{"formula": "monoclinic NiPO3", "sg": "C2/m, monoclinic", "case": "two-dimensional crystal, thickness 1 layer", "xc": "rev-vdW-DF2", "remark": "not the ground state", "cleavage energy Ecl [J/m^2]": 0.4}
{"formula": "Ge2CO2", "sg": "I-4m2", "case": "sheet, 3 layers", "xc": "MACE-MPA-0+D3(BJ) (machine-learned potential)", "cleavage energy Ecl [J/m^2]": 0.8}
{"formula": "trigonal BiTeI", "sg": "P3m1, trigonal", "case": "two-dimensional crystal, layer count 3", "xc": "r2SCAN+rVV10", "cleavage energy Ecl [J/m^2]": 0.3}
{"formula": "molybdomenite (PbSeO3)", "case": "two-dimensional crystal, layer count 3", "xc": "rVV10", "cleavage energy Ecl [J/m^2]": 1.0}
{"formula": "monoclinic SnSSe", "sg": "P2_1/m, monoclinic", "case": "two-dimensional crystal, thickness 1 layer", "xc": "PBE+D3(BJ)", "cleavage energy Ecl [J/m^2]": 0.3}
{"formula": "trigonal Sn3HfSe8", "sg": "P-3m1, trigonal", "case": "two-dimensional crystal, thickness 1 layer", "xc": "PBE+D3(BJ)", "cleavage energy Ecl [J/m^2]": 0.4}
{"formula": "monoclinic ordered BiSbSe0.5Te2.5", "sg": "Cm, monoclinic", "case": "two-dimensional crystal, thickness 1 layer", "xc": "PBE+D3(BJ)", "cleavage energy Ecl [J/m^2]": 0.4}
{"formula": "1T-TiSSe", "sg": "P3m1", "case": "sheet, 3 layers", "xc": "rVV10", "cleavage energy Ecl [J/m^2]": 0.4}